DFT results

(101) surface of α-cristobalite SiO2 with 4.9 NH2 groups per nm², band of the N-C stretch of CH3 bonded to N (mixed with the N-C stretch of CH2 bonded to C and N; skeletal bend at Hf bonded to five N; the higher in wavenumber of 2 such; one mode per cell) at the reacting site after the step N-H* + Hf(NEtMe)4 → N-Hf(NEtMe)3* + HNEtMe, 1.6 nm² cell by r2SCAN+rVV10 (remark: such values missed their lab check in r2SCAN+rVV10; one of several forms of this termination; the product may have lower forms) → harm. freq. 1130 cm-1
hydroxylated monoclinic HfO2(-111) slab carrying 2.3 bridging and 2.3 terminal OH groups per square nanometer, band of the O-H stretch of hydrogen-bonded OH bonded to two Hf (one mode per cell) at the reacting site after the step O-H* + HfBr4 → O-HfBr3* + HBr, 1.3 nm² cell by rev-vdW-DF2 (remark: such values missed their lab check in r2SCAN+rVV10; the product may have lower forms) → harm. freq. 2890 cm-1
Si(100)-(2×1), with one H on each dimer atom, band of the twist of CH2 bonded to C and N (one mode per cell) at the reacting site after the step Si-H* + Hf(NEtMe)4 → Si-NEtMe* + HfH(NEtMe)3, 1.2 nm² cell by rev-vdW-DF2 (remark: the product may have lower forms) → harm. freq. 1295 cm-1
gaseous CFI⁺, doublet, cation of: fluoroiodomethylene by ωB97X-D3(BJ) → harmonic frequency 1 of 3 (lowest to highest) 340 cm-1, harmonic frequency 2 of 3 (lowest to highest) 639 cm-1, harmonic frequency 3 of 3 (lowest to highest) 1509 cm-1
β-Si3N4(0001) with 6.0 NH2 and 6.0 NH per nm², band of the rock of NH2 bonded to Mo (one mode per cell) at the reacting site after the step N-MoF5* + NH3 → N-MoF4(NH2)* + HF (earlier: MoF6 binds at N-H and loses F as HF; one surface proton had also moved), 1.5 nm² cell by rev-vdW-DF2 (remark: such values missed their lab check in r2SCAN+rVV10; the product may have lower forms) → harm. freq. 698 cm-1
α-Al2O3(0001) (hydroxylated, bridging OH: 15.3 nm⁻²), gain peak (mostly the umbrella of CH3 bonded to Si; the higher in wavenumber of 2 such) in the infrared difference spectrum (after less before, reacting groups only, field normal to the surface, 20 cm-1 line width) of the step O-H* + SiMe3Cl → O-SiMe3* + HCl, 1.4 nm² cell by r2SCAN+rVV10 (remark: such values missed their lab check in r2SCAN+rVV10; the product may have lower forms) → harm. freq. 1259 cm-1
otherwise H-covered 4H-SiC(000-1) with bilayer steps, band of the antisymmetric Si-H stretch of SiH3 bonded to Si (one mode per cell) at the reacting site after the step SiH4(g) → SiH3* + H* (at an atom of a step's edge and the lower terrace's nearest (bare Si and bare C); with very narrow terraces), 2.6 nm² cell by DFT-PBEsol (remark: the product may have lower forms) → harm. freq. 2131 cm-1
pristine Ru(0001) slab, loss peak (mostly the antisymmetric deformation of CH3 bonded to N) in the infrared difference spectrum (after less before, reacting groups only, field normal to the surface, 20 cm-1 line width) of the step NMe2* + H* → HNMe2 (earlier: HNMe2 dissociates at a bond to H), 1.0 nm² cell by r2SCAN+rVV10 (remark: such values missed their lab check in r2SCAN+rVV10; the product may have lower forms) → harm. freq. 1489 cm-1
AlN, N_i–H_i, charge 0, C1 symmetry, local vibrational mode: the highest of 4, mainly a stretch of N-H by HSE06 at r2SCAN's lattice → harm. freq. 3336 cm-1
CaF2 (Fm-3m, No. 225), H_i–O_F, charge 0, C3v symmetry, local vibrational mode: the highest of 2, mainly a stretch of O-H by HSE06 at r2SCAN's lattice → harm. freq. 3827 cm-1